Simulation summary

| crystal | symmetry | system | theory | remark | result | experiment |
|---|---|---|---|---|---|---|
| Ti2VSn | Cmcm | - | PBEsol | - | mean atomic volume 16.5 Å³/atom | - |
| Zn4S2SeTe | Pm | - | r²SCAN | - | ΔHf -0.79 eV per atom | - |
| Al7Bi3As2Sb2 | R3m | - | PBEsol | - | ΔHf -0.06 eV per atom | - |
| Ni5Al3 | P3m1 | - | PET-OMat-S (machine-learned potential) | - | GH 53.47 GPa; Young's modulus E in the Hill approximation 143.0 GPa; elastic stiffness constant C11 208.3 GPa; elastic stiffness constant C12 112.4 GPa; elastic stiffness constant C13 96.41 GPa; elastic stiffness constant C33 297.9 GPa | Ni5Al3 (Cmmm): Young's modulus = 196 GPa |
| rhenium hexafluoride | R-3 | on the lattice of MnF6 | r2SCAN+D3(BJ) | - | ⟨dNN⟩ 1.833 Å; average Re-site bond length (6 nearest neighbors) 1.833 Å | - |
| Cu3Co4Ni5 | Pmm2 | at 15 GPa | PBEsol | - | net spin moment 0.76 μ_B/atom | - |
| ZrSeTe | I212121 | +0.5% uniaxial strain along [010] | GW (G₀W₀@HSE06) | - | calculated band gap Eg 2.27 eV | - |
| trirutile WV2O6 | - | -1.5% uniaxial strain along [100] | r²SCAN | - | net spin moment 0.44 μ_B/atom | - |
| CoSc2O | R-3m | - | PBEsol | - | min. optical phonon freq. at Γ (imag. as negative) 143.8 1/cm | - |
| FeNi5 | C2/m | - | MACE-MPA-0 (machine-learned potential) | - | mean atomic volume 11.1 Å³/atom | - |
| Sn3Ge5Se2Te6 | Cm | - | PET-OMat-S (machine-learned potential) | - | mean atomic volume 29.2 Å³/atom | - |
| NaLaZr2O6 | R3 | - | HSE06 | - | calculated band gap Eg 5.57 eV | - |
| ordered BeS0.2Te0.8 | Imm2 | - | r²SCAN | - | electron effective mass m* 0.39 m_0 | - |
| Ba2HfZrF12 | C222 | - | HSE06 | - | mean atomic volume 15.0 Å³/atom | - |
| Mg3Be4STe6 | R3m | - | PBEsol | - | mean atomic volume 25.1 Å³/atom | - |
| C4H12Br4FeAs | F-43m | - | GW (G₀W₀@HSE06) | - | calculated band gap Eg 5.39 eV | - |
| carbon dioxide | P42/mnm | at 4 GPa | HSE06+D3 | - | unit-cell parameter a 3.975 Å; lattice constant c 4.488 Å; calculated density 2.062 g/cm³; ⟨dNN⟩ 1.160 Å; shortest C–X distance (X in the first shell) 1.160 Å; distance from C to its farthest first-shell neighbor 1.160 Å | CO2 (solid, Pa-3) at ambient pressure: density = 1.53 g/cm³ |
| Zr2MoGe2 | P4/mbm | +2% biaxial strain in the (100) plane | r²SCAN | - | lattice constant c 3.905 Å; calculated density 7.713 g/cm³; ⟨dNN⟩ 2.642 Å; shortest Ge–X distance (X in the first shell) 2.557 Å; distance from Ge to its farthest first-shell neighbor 2.880 Å; strain perpendicular to the (100) plane -1.812 % | - |
| CaIrPb2 | Cmcm | +2% biaxial strain in the (001) plane | r²SCAN | - | mean atomic volume 24.6 Å³/atom | - |
| ordered Hf0.75Ti0.25S2 | - | isolated sheet, +1.5% biaxial strain in its plane | HISS | - | IP 7.43 eV | - |
| Mn2PtNi6 | C2/m | - | r²SCAN | - | density of states N(E) averaged over approximately EF ± 0.2 eV 0.736 states/eV per atom; spin polarisation of the electronic states near the Fermi level -63.10 %; max. atomic spin moment ms 3.732 μB | - |
| InAlCl6 | C2 | - | rev-vdW-DF2 | - | GH 10.35 GPa; Young's modulus E in the Hill approximation 26.38 GPa; VRH Poisson's ratio 0.274 | - |
| Rb2TeO2F4 | I4/m | - | r²SCAN | doubtful | directional harmonic mean hole mass ⟨1/mh*⟩⁻¹ 6.016 m_0 | - |
| NaSrSbCl6 | P312 | - | HLE17 | doubtful | directional harmonic mean hole mass ⟨1/mh*⟩⁻¹ 1.933 m_0 | - |
| MgZn4Se4Te | Imm2 | - | r²SCAN | - | ΔHf -0.90 eV per atom | - |
| Zr4AlN5 | R-3m | - | MACE-MPA-0 (machine-learned potential) | without LO-TO splitting | highest-frequency Γ mode without LO–TO splitting 604 1/cm | - |
| Ag3PSe4 | Pmn21 | +3% biaxial strain in the (001) plane | r²SCAN | - | electron effective mass m* 0.18 m_0 | - |
| CoPdInSb | Pmn21 | - | r²SCAN | - | density of states N(E) averaged over approximately EF ± 0.2 eV 0.445 states/eV per atom | - |
| Sr2MnMoO6 | I4/m | - | AM05+SOC | doubtful | net spin moment 0.19 μ_B/atom | - |
| Co2NiPd | P4/nmm | - | LDA | doubtful | spin-orbit-induced magnetic anisotropy energy (positive for an easy axis) -0.024 meV/atom | - |
| Cd3Hg2ZnTe6 | Cm | -1.5% biaxial strain in the (001) plane | r²SCAN | - | calculated band gap Eg 0.56 eV | - |
| SnGaH5 | Immm | - | r²SCAN | - | mean atomic volume 11.8 Å³/atom | - |